First-principles data

r²SCAN+rVV10//rev-vdW-DF2 run on the reaction Al(CH3CH(CH2)CH3)3Cl* + Cu* → Al(CH3CH(CH2)CH3)2Cl* + Cu(CH3CH(CH2)CH3)* on Al/Cu-terminated θ-CuAl2(101) (remark: the same calculation in rev-vdW-DF2 missed its lab check; only an estimate, as no saddle converged) finished: transition-state energy relative to the separately adsorbed reactants = 0.54 eV
r²SCAN+rVV10//rev-vdW-DF2 run on the reaction Hf(CH3)2Cp2* + H* → Hf(CH3)2(Cp)* + CpH* on Si-terminated HfSi(210) (axes b < c < a) (remark: the same calculation in rev-vdW-DF2 missed its lab check; only an estimate, as no saddle converged) finished: transition-state energy relative to the separately adsorbed reactants = 1.01 eV
r²SCAN+rVV10//rev-vdW-DF2 run on the reaction cyclo[C(CH2CH3)(O)CHCHCHCH]* + O* → cyclo[C(CH2CH3)(O)CHCCHCH]* + OH* on Ir(100) (remark: the same calculation in rev-vdW-DF2 missed its lab check; the barrier may be too low, as DFT didn't follow the whole path) finished: transition-state energy relative to the separately adsorbed reactants = 1.38 eV
optB88-vdW//rev-vdW-DF2 run on reaction Rh(acac)(cod)* + O* → Rh(cod)* + CH3C(O)2CHC(CH3)O* on Rh(100), acac: acetylacetonate, cod: 1,5-cyclooctadiene (remark: the same calculation in rev-vdW-DF2 missed its lab check; only an estimate, as no saddle converged) finished: transition-state energy relative to the separately adsorbed reactants = 0.65 eV
r²SCAN+rVV10//rev-vdW-DF2 run on reaction Ti(CH3)Cl3* + SiCl3* → Ti(CH3)Cl2* + SiCl4* on the Si/Ti-terminated Ti5Si3(0001) surface (remark: the same calculation in rev-vdW-DF2 missed its lab check; run without spin, with rev-vdW-DF2's change with spin added; the program warned about an electronic state; the path may rise further; only an estimate, as no saddle converged) finished: transition-state energy relative to the separately adsorbed reactants = 4.14 eV
rev-vdW-DF2 run on the reaction ZrHI3* + H* → ZrI3* + H2* on Al-terminated D023-ZrAl3(110) (remark: this method missed its lab check; the saddle is only one stage's, and another may be higher; a lower path, on which other bonds change too, may exist; DFT didn't follow the whole path) finished: transition-state energy relative to the separately adsorbed reactants = 1.13 eV
RPBE//rev-vdW-DF2 run on reaction Ti(N(CH3)2)2Cl2* + SiH3* → Ti(N(CH3)2)2Cl* + SiH3Cl* on Si/Ti-terminated C54-TiSi2(131) (axes a < b < c) finished: transition-state energy relative to the separately adsorbed reactants = 1.07 eV
optB88-vdW//rev-vdW-DF2 run on the reaction ZrCl4* + SiCl3* → ZrCl3* + SiCl4* on Si-terminated ZrSi2(021) (axes c < a < b) (remark: the same calculation in rev-vdW-DF2 missed its lab check; close to its periodic image, so may depend on the cell's size; a lower path, on which other bonds change too, may exist; further bonds break past the saddle) finished: transition-state energy relative to the separately adsorbed reactants = 1.51 eV
RPBE//rev-vdW-DF2 run on reaction Mo(CH2CHCH2)Cp(CO)2* + O* → MoCp(CO)2* + CH2CH(CH2)O* on Mo(110) precovered with 9.1 O per nm², 1.75 nm² cell (remark: the barrier may be too high, as the path starts above the reactants' lowest state; the layer rearranges into a higher form than its reference, and a lower one may exist; the barrier may be too low, as DFT didn't follow the whole path; DFT didn't follow the whole path) finished: transition-state energy relative to the separately adsorbed reactants = 2.19 eV
optB88-vdW//rev-vdW-DF2 run on surface step HCOOH* + Br* → HCOO* + HBr* on the (110) face of tungsten (remark: the same calculation in rev-vdW-DF2 missed its lab check) finished: transition-state energy relative to the separately adsorbed reactants = 1.44 eV
rev-vdW-DF2 run on NH3* + O* -> NH2* + OH* step on the Al-terminated NiAl(100) slab (remark: this method missed its lab check; a lower minimum lies just before the saddle) finished: transition-state energy relative to the separately adsorbed reactants = 0.00 eV
rev-vdW-DF2 run on ALD surface step HCl* + O* → OH* + Cl* on Ru(0001) with 9.8 nm⁻² of preadsorbed O, 1.02 nm² cell (remark: this method missed its lab check on clean surfaces' barriers) finished: transition-state energy relative to the separately adsorbed reactants = 0.09 eV, activation energy of the reverse reaction from the separately adsorbed products = 0.78 eV
rev-vdW-DF2 run on reaction Ni(iPr-amd)* + H* → Ni* + HiPr-amd* on Al-terminated Ni2Al3(10-11), HiPr-amd: N,N'-diisopropylacetamidine, iPr-amd: N,N'-diisopropylacetamidinate (remark: this method missed its lab check) finished: transition-state energy relative to the separately adsorbed reactants = 1.74 eV
RPBE//rev-vdW-DF2 run on reaction Cu(hfac)2* + H* → Cu(hfac)* + Hhfac* on Cu(111), Hhfac: hexafluoroacetylacetone (enol), hfac: hexafluoroacetylacetonate (remark: a lower path, on which other bonds change too, may exist; a lower minimum lies just before the saddle; only an estimate, as no saddle converged) finished: transition-state energy relative to the separately adsorbed reactants = 1.66 eV
r²SCAN+rVV10//rev-vdW-DF2 run on surface reaction HfBr4(ads) + H(ads) → HfBr3(ads) + HBr(ads) on Hf/N-terminated HfN(100) (remark: the same calculation in rev-vdW-DF2 missed its lab check; freeing the products takes more than this barrier; a reactant or product has no intact minimum) finished: transition-state energy relative to the separately adsorbed reactants = 3.64 eV
rev-vdW-DF2 run on the reaction Sc(MeCp)3* + H* → Sc(MeCp)2* + MeCpH* on Sc/Si-terminated ScSi(010) (axes c < a < b), MeCpH: 1-methylcyclopentadiene (remark: this method missed its lab check; an adsorbed state has a lower form, perhaps behind a barrier; the saddle is only one stage's, and another may be higher; DFT didn't follow the whole path) finished: transition-state energy relative to the separately adsorbed reactants = 1.11 eV